Computed values

crystal, system, method, remark, result
"layered hexagonal GaN doped with 33.3 cat% Y, held flat", "Ga32Y16N48 SQS supercell, one configuration, coherent with wurtzite (0001) at +1% biaxial strain", HSE06 on r²SCAN+rVV10 geometries, this method missed its lab check, calculated band gap (counting any defect levels) 2.5 eV
In-doped wurtzite GaN with In on 33.3% of cation sites, "(0001) film, εxx = εyy = 0%, single SQS cell (Ga32In16N48)", HSE06 on r²SCAN+rVV10 geometries, this method missed its lab check, calculated band gap (counting any defect levels) 2.1 eV
"antipolar orthorhombic (Pbca) ZrO2 with La on 6.25% of the cation sites, Al on 6.25% of the cation sites and compensating vacancies on 3.12% of the O sites", "stress-free, one quasi-random Zr28La2Al2O62 cell", HSE06 on r²SCAN+rVV10 geometries, not checked against measurements, calculated band gap (counting any defect levels) 5.2 eV
perovskite compound CaSnO3, unstressed Pnma phase, HSE06 on r²SCAN+rVV10 geometries, not checked against measurements, calculated band gap 4.3 eV
polar orthorhombic (Pca21) ZrO2 with Sc on 6.25% of the cation sites and Mo on 3.12% of the cation sites, "fully relaxed Zr29Sc2MoO64 supercell, one special quasi-random structure", DFT-HSE06, not checked against measurements, calculated band gap (counting any defect levels) 3.5 eV
rs-AlN with 50 cation% Y, "fully relaxed Al24Y24N48 supercell, one special quasi-random structure", HSE06 on r²SCAN+rVV10 geometries, this method missed its lab check, calculated band gap (counting any defect levels) 2.4 eV
Ga-doped polar orthorhombic Hf0.5Zr0.5O2 (Pca2₁) with Ga on 6.25% of cation sites and charge-compensating vacancies on 1.56% of O sites, "(001) film, εxx = εyy = -1%, single SQS cell (Hf15Zr15Ga2O63)", DFT-PBEsol, not checked against measurements, calculated band gap (counting any defect levels) 3.6 eV
"Mg+Ti co-substituted AlN in the zinc blende structure (cation site fractions: Mg 16.7%, Ti 16.7%)", "fully relaxed Al32Mg8Ti8N48 supercell, one special quasi-random structure", HSE06 on r²SCAN+rVV10 geometries, this method missed its lab check, calculated band gap (counting any defect levels) 2.9 eV